With rSCAN, we obtain for NiCu [Pm-3m] a DOS at EF of 1.426 states/eV per atom, a mean magnitude of the group velocity on the Fermi surface of 1.951 10⁵ m/s, a spin polarisation of the electronic states near the Fermi level of -80.28 % and a largest atomic spin magnetic moment of 0.244 μ_B.
With PBE, we obtain for a sheet of TaO2 a DOS at EF of 0.719 states/eV per atom.
Calculations on AsCu3 [No. 221] with LDA+SOC (remark: doubtful) yield a DOS at EF of 0.276 states/eV per atom and a mean magnitude of the group velocity on the Fermi surface of 9.544 10⁵ m/s.
With r2SCAN, we obtain for RuIr3Sn4 [R3] a DOS at EF of 0.708 states/eV per atom.
Calculations on 1T-NbTe2 [P-3m1] with optB86b-vdW yield a DOS at EF of 0.654 states/eV per atom and a mean magnitude of the group velocity on the Fermi surface of 4.680 10⁵ m/s.
With revTPSS, we obtain for MnTe [No. 194] (at p = 16 GPa) (remark: doubtful: a missing or small moment may come from starting with too little spin, or none) a DOS at EF of 0.699 states/eV per atom and a mean magnitude of the group velocity on the Fermi surface of 3.943 10⁵ m/s.
With r2SCAN, we obtain for Ta2MoHg [No. 225] (remark: doubtful) a DOS at EF of 0.162 states/eV per atom and a mean magnitude of the group velocity on the Fermi surface of 2.333 10⁵ m/s.
Calculations on MnS [P63/mmc] (at 9 GPa) with PBE yield a DOS at EF of 0.241 states/eV per atom and a largest atomic spin magnetic moment of 2.908 μ_B. In the lab, MnS (α, Fm-3m) at ambient pressure shows an ordered moment of 5 μB (for Mn, low temperature, neutron diffraction).
With r2SCAN, we obtain for CrSn2 [No. 181] (remark: not the ground state) a DOS at EF of 0.600 states/eV per atom and a largest atomic spin magnetic moment of 3.767 μ_B.
Calculations on MgCoTe2 [No. 115] with revPBE (remark: not the ground state) yield a DOS at EF of 0.186 states/eV per atom and a mean magnitude of the group velocity on the Fermi surface of 1.136 10⁵ m/s.
Calculations on TaTiCN [No. 156] with optB88-vdW yield a DOS at EF of 0.410 states/eV per atom.
Calculations on AuHgGe8 [No. 21] with PBEsol (remark: doubtful) yield a DOS at EF of 0.335 states/eV per atom.
Calculations on PtNiSi [No. 194] (at p = 5 GPa) with PBE yield a DOS at EF of 0.602 states/eV per atom.
With PBE, we obtain for CoPtGeSi [Pm] a DOS at EF of 0.203 states/eV per atom.
With rVV10, we obtain for Mn2PBr [No. 156] a DOS at EF of 0.499 states/eV per atom, a mean magnitude of the group velocity on the Fermi surface of 1.855 10⁵ m/s, a spin polarisation of the electronic states near the Fermi level of -35.27 % and a largest atomic spin magnetic moment of 3.381 μ_B.
Calculations on gamma-TiCu [No. 129] (+1% biaxial strain parallel to (100)) with PBE yield a DOS at EF of 0.627 states/eV per atom and a mean magnitude of the group velocity on the Fermi surface of 3.908 10⁵ m/s.
With PBEsol, we obtain for MoWO5 [No. 107] a DOS at EF of 0.402 states/eV per atom.
With rev-vdW-DF2, we obtain for YCd4PO4 [No. 123] (+2.4% biaxial strain parallel to (001)) (remark: doubtful: the k-mesh, or the interpolation on it, may be too coarse) a DOS at EF of 0.012 states/eV per atom.
With WC, we obtain for Sr2RuSnO6 [I4/m] a DOS at EF of 0.633 states/eV per atom, a spin polarisation of the electronic states near the Fermi level of -100 % and a largest atomic spin magnetic moment of 1.220 μ_B.
With PW91, we obtain for Mg3Ag [No. 194] (remark: doubtful: the k-mesh, or the interpolation on it, may be too coarse) a DOS at EF of 0.279 states/eV per atom.
With r2SCAN, we obtain for SiSn [Fm-3m] a DOS at EF of 0.512 states/eV per atom and a mean magnitude of the group velocity on the Fermi surface of 12.90 10⁵ m/s.
With GFN1-xTB (tight binding), we obtain for Si7C [P3m1] (-1.6% uniaxial strain along [11-20]) (remark: doubtful: this method may have relaxed the cell to another structure than the given one) a DOS at EF of 0.026 states/eV per atom, an E_strain of -8.953 meV atom⁻¹ and a σ (uniaxial, tension positive) of 1.471 GPa.
With PBE, we obtain for HfSiTe [No. 129] (remark: doubtful) a DOS at EF of 0.096 states/eV per atom.
With LDA, we obtain for TaMn [No. 65] a DOS at EF of 1.130 states/eV per atom, a mean magnitude of the group velocity on the Fermi surface of 3.554 10⁵ m/s, a spin polarisation of the electronic states near the Fermi level of 26.72 % and a largest atomic spin magnetic moment of 0.374 μ_B.